α-ditantalum carbide ((11-20) plane strained biaxially by +1.6%) was studied in GGA-PBEsol (remark: doubtful), where its average band velocity magnitude at EF equals 3.863 10⁵ m/s.

Within SCAN, Ta2AgAl (I4/mmm) (remark: doubtful) is found to have an average band velocity magnitude at EF of 4.704 10⁵ m/s.

Within mBEEF, AgNi2Ga (P4/mmm) (remark: doubtful) is found to have an average band velocity magnitude at EF of 3.281 10⁵ m/s.

Rh2CuV (Fm-3m) was studied in GGA-PBEsol, where its average band velocity magnitude at EF equals 2.608 10⁵ m/s.

Within rev-vdW-DF2, moly disilicide (MoSi2) (P4/mmm) (remark: doubtful) is found to have an average band velocity magnitude at EF of 6.212 10⁵ m/s.

Within LAK, CaLu2Ru (P4/mmm) (remark: doubtful) is found to have an average band velocity magnitude at EF of 3.695 10⁵ m/s.

La3Ge (Pm-3m) (constrained to the La3Sn lattice) was studied in HSE (remark: doubtful), where its average band velocity magnitude at EF equals 4.006 10⁵ m/s.

PdNi2Sn (P4/mmm) was studied in GGA-PBEsol, where its average band velocity magnitude at EF equals 1.646 10⁵ m/s, its Voigt–Reuss–Hill shear modulus equals 79.23 GPa, its Hill Young's modulus EH equals 208.1 GPa, its C11 equals 269.3 GPa, its C12 equals 146.3 GPa and its C13 equals 147.4 GPa.

Within LDA, ZrPb (Cmcm) (remark: doubtful) is found to have an average band velocity magnitude at EF of 3.307 10⁵ m/s.

Within SCAN+rVV10, Cu2GaSi (P4/mmm) (remark: doubtful) is found to have an average band velocity magnitude at EF of 9.154 10⁵ m/s.

Nb2CrMn (Fm-3m) (constrained to the Nb2CrRu lattice) was studied in r2SCAN-L (remark: doubtful), where its average band velocity magnitude at EF equals 4.442 10⁵ m/s.

Within r²SCAN, Sc3Zr (Pm-3m) (remark: doubtful) is found to have an average band velocity magnitude at EF of 1.860 10⁵ m/s.